DFT results

At the DFT (LDA) level, trigonal TaWMo3N5 (P3m1) shows a ΔH_f of -0.87 eV atom⁻¹. According to PBE+U, orthorhombic Sm2MnSbO7 (Imma) has a ΔH_f of -2.91 eV atom⁻¹. According to rev-vdW-DF2, Bi2CoAlO6 (Pmm2) (remark: not the ground state) has a ΔH_f of -1.71 eV atom⁻¹. At the PET-MAD-S 1.6 (machine-learned potential) level, monoclinic ordered WVSe0.5Te3.5 (Pm) (remark: doubtful: it includes the strain energy of another functional's geometry) shows a ΔH_f of -0.29 eV atom⁻¹. At the PET-OMat-S (machine-learned potential) level, tetragonal Hf2Fe4SnC (P4/mmm) shows a ΔH_f of 0.37 eV atom⁻¹. According to MACE-MPA-0+D3(BJ) (machine-learned potential), InGa2AlO6 (Cm) has a ΔH_f of -2.17 eV atom⁻¹. At the MACE-MPA-0 (machine-learned potential) level, orthorhombic Ca2ZrSnO6 (Amm2) shows a ΔH_f of -2.78 eV atom⁻¹. At the DFT-PBEsol level, MgCu4Sn-type MgGdNi4 shows a ΔH_f of -0.38 eV atom⁻¹. According to MS2, cubic In2Ge2O7 (Fd-3m) (remark: doubtful: it includes the strain energy of another functional's geometry) has a ΔH_f of -1.70 eV atom⁻¹. According to DFT (LDA), trigonal InAl5N6 (P3m1) (remark: doubtful: it includes the strain energy of another functional's geometry) has a ΔH_f of -1.39 eV atom⁻¹. At the rSCAN level, rhombohedral ordered InP0.5Sb0.5 (R-3m) (remark: doubtful: it includes the strain energy of another functional's geometry) shows a ΔH_f of -0.05 eV atom⁻¹. According to DFT-PBE, tetragonal Mg3SSe2 (I-4m2) has a ΔH_f of -1.24 eV atom⁻¹.